Simulation summary

crystal; space group; case; functional; remark; result; experiment
cubic ScMn₂; Fd3̄m; -; LDA (VWN); -; electronic density of states near the Fermi level (within about 0.2 eV) 1.351 states/eV per atom; -
Ba4CuAuAs2; P4/mmm; -; PET-OMat-S (machine-learned potential); -; formation energy -0.75 eV per atom; -
rhombohedral KSmSe₂; R3̄m; -; DFT (PBEsol); -; "crystallographic density Dx 4.871 g/cm³; mean nearest-neighbour distance 3.010 Å; a 4.273 Å; c 22.47 Å; Se-site bond length averaged over the 6 nearest neighbours 3.108 Å"; -
LaGaPBi; C2221; -; HSE06 hybrid DFT; -; calculated electronic band gap 0.00 eV; -
monoclinic CrCo₂; Cm; under 12 GPa; DFT (PBEsol); -; magnetic moment per atom 0.09 μB per atom; -
orthorhombic Na₂UO₄ (sodium monouranate); Cmmm; -; MACE-MPA-0 (machine-learned potential); -; formation energy -2.74 eV per atom; Na2UO4 (phase not stated): formation enthalpy -1862 kJ/mol (298 K)
SrGe5Te6; C2/m; -; r2SCANh; -; calculated electronic band gap 1.19 eV; -
monoclinic SnMoS₂Se₂; Pm; under 4 GPa; rVV10; -; atomic volume 21.5 Å³/atom; -
rhombohedral Ga₃Al₅P₇As; R3m; (0001) plane strained biaxially by +0.75%; r2SCAN meta-GGA; -; "orientationally averaged effective hole mass (harmonic average) 0.343 m0; E_strained − E_unstrained 1.363 meV per atom; direction-averaged in-plane stress σip (positive for tension) 1.462 GPa"; -
orthorhombic Sc₂Ge₃; Immm; -; PET-MAD-S 1.6 (machine-learned potential); -; formation energy -0.69 eV per atom; -
orthorhombic Sc₃Li₄Si₄; Immm; cell parameters taken from Sc₃Cu₄Si₄; r2SCAN meta-GGA; -; "mean nearest-neighbour distance 2.499 Å; Li-site bond length averaged over the 5 nearest neighbours 2.418 Å"; -
HfNb3N2; P4mm; -; DFT (PBEsol); -; "electronic density of states near the Fermi level (within about 0.2 eV) 0.645 states/eV per atom; Hill-averaged shear modulus GH 108.1 GPa; Young's modulus E in the Hill approximation 278.6 GPa; C11 353.6 GPa; C12 150.3 GPa; C13 143.7 GPa"; -
tetragonal CoNi₁₂Cu₃; P4/mmm; -; DFT (PBEsol); -; formation energy 0.02 eV per atom; -
monoclinic RuMo₃; P2₁/m; under 12 GPa; CHGNet 0.3.0 (machine-learned potential); doubtful: it relaxed to a cell whose proportions differ from the given one's by over 8%; atomic volume 14.8 Å³/atom; -
Ba4SrCdN2Bi2; Cmmm; -; SevenNet-0 (machine-learned potential); -; lowest zone-center optical phonon frequency (negative if imaginary) 34.59 cm^-1; -
tetragonal Co₂Pd₂Cu; I4mm; -; r2SCAN meta-GGA; -; "electronic density of states near the Fermi level (within about 0.2 eV) 0.698 states/eV per atom; near-EF spin polarization -53.47 %; maximum atom-resolved spin moment 2.094 μB; element-resolved orbital moment for the most magnetic element 0.097 μB"; -